Calculated properties

1. C9H5N in P-1, +1.5% biaxial strain in the (001) plane: vdW-DF-cx mean electron effective mass 2.25 electron masses
2. tetragonal Ga2Al4P3Sb3 in P-4m2, ordered P-4m2 structure with 22% unlike-atom pairs: AM05 mean electron effective mass 0.13 electron masses
3. C26H8Br2F14N2O4 in P-1, at 0.5 GPa: r2SCAN+D3(BJ) (remark: doubtful) mean electron effective mass 2.11 electron masses
4. monoclinic P2TeO8 in C2/m: r2SCAN+D3(BJ) mean electron effective mass 1.40 electron masses
5. orthorhombic Cs2PdS2 in Immm, in the unit cell of Cs2PdSe2: DFT (PBEsol) (remark: doubtful) mean electron effective mass 1.21 electron masses
6. 33R-SiC in R3m, at 12 GPa: GFN1-xTB (tight binding) mean electron effective mass 0.57 electron masses [lab value: SiC (phase not stated) at ambient pressure: electron mass 0.6 m_e (mean value)]
7. CdI2-type SiS2 in P-3m1, shear strain of +6.75% between the [0001] and [11-20] directions: vdW-DF2 (remark: doubtful) mean electron effective mass 0.42 electron masses
8. Na2NbVS4 in P-6m2: DFT-LDA (remark: doubtful: the result may have an error that comes from the set-up or the analysis) mean electron effective mass 0.82 electron masses